α-cristobalite SiO2(101) with 4.9 single Si-OH groups per nm², reaction O-HfBr3* + H2O → O-HfBr2(OH)* + HBr (co-reactant's ligand exchange; following O-H* + HfBr4 → O-HfBr3* + HBr; the grafted Hf is bonded to one O and one OH of the surface), periodic surface cell, 1.63 nm² / r²SCAN+rVV10 (remark: not checked against measurements) / reactant adsorption energy (negative if bound) -1.04 eV / E(separated products) − E(separated reactants) 0.25 eV / energy of reaction from isolated reactants to adsorbed products, before any product desorbs -0.01 eV / desorption energy E_des (gaseous product) 0.26 eV
(110) face of silicon capped with hydrogen atoms, reaction SnH4(g) + H* → SnH3* + H2(g) (exchange with a surface group; the molecule's Sn atom gives one of its own H atoms to the leaving group, and takes the surface's) at a surface Si atom, periodic surface cell, 1.25 nm² / HSE06-D3(BJ)//r²SCAN+rVV10 (remark: not checked against measurements) / reactant adsorption energy (negative if bound) -0.26 eV / E(separated products) − E(separated reactants) -0.56 eV / energy of reaction from isolated reactants to adsorbed products, before any product desorbs -0.61 eV / desorption energy E_des (gaseous product) 0.06 eV
Si0.5Ge0.5(100)-(2×1), with one F on each dimer atom, etch step (*Ge)SiF3 + H(g) → *Ge• + SiHF3(g) (H• breaking the last Si-Ge back bond, from the Si side; once the site has reacted with 2 F2), at a site where one Si atom starts bonded to F at 1.56, F at 1.59, F at 1.59, Ge at 2.36 Å, 1.22 nm² cell / HSE06-D3(BJ)//r²SCAN+rVV10 with a ωB97M-V cluster correction (remark: not checked against measurements; one random arrangement of the alloy) / reactant adsorption energy before reaction (negative means binding) 0.00 eV
otherwise H-passivated 4H-SiC(000-1) surface with bilayer-high steps, reaction H(g) + Cl* → HCl(g) (abstraction by a radical) at a surface Si atom at a step's edge, H on an adjacent Si, 2.62 nm² surface cell / rev-vdW-DF2//r²SCAN+rVV10 (remark: not checked against measurements) / reactant adsorption energy (negative if bound) -0.10 eV / E(separated products) − E(separated reactants) 0.08 eV / energy of reaction from isolated reactants to adsorbed products, before any product desorbs -0.09 eV / desorption energy E_des (gaseous product) 0.18 eV
hydroxylated monoclinic HfO2(-111) with 2.3 terminal and 2.3 bridging OH/nm², reaction O-H* + HfI4 → O-HfI3* + HI (first ligand exchange), periodic surface cell, 1.31 nm² / r²SCAN+rVV10 (remark: not checked against measurements; other bonds change too) / reactant adsorption energy (negative if bound) -2.92 eV
clean Ga-adatom GaN(000-1)-(2×2) surface, reaction In(CH3)3(g) → In(CH3)2* + CH3* (dissociative adsorption; In(CH3)2 goes to the N rest atom and CH3 to the Ga adatom) at an adatom and the nearest rest atom (bare Ga and bare N), periodic surface cell, 1.05 nm² / HSE06-D3(BJ)//r²SCAN+rVV10 (remark: not checked against measurements) / reactant adsorption energy (negative if bound) -2.80 eV / energy change on going from the separated reactants to the product -3.96 eV